Simulation summary

crystal	space group	system	method	result
P-AuBr	-	-3% uniaxial strain along [100]	vdW-DF-cx	energy difference ΔE with respect to the unstrained lattice 0.324 meV/atom; longitudinal stress in uniaxial tension (+) or compression (−) -0.156 GPa
ordered Zr0.5Ti1.5NbN3	P4/mmm, #123	-	DFT (r2SCAN)	formation energy -1.68 eV/atom
Pb2HfTiO6	P4mm	+3% biaxial strain in the (001) plane	MACE-MPA-0 (machine-learned potential)	volume 14.3 A^3/atom
NbReB	Fmmm, #69	+1.5% uniaxial strain along [001]	SevenNet-l3i5 (machine-learned potential)	energy difference ΔE with respect to the unstrained lattice 2.275 meV/atom; longitudinal stress in uniaxial tension (+) or compression (−) 3.839 GPa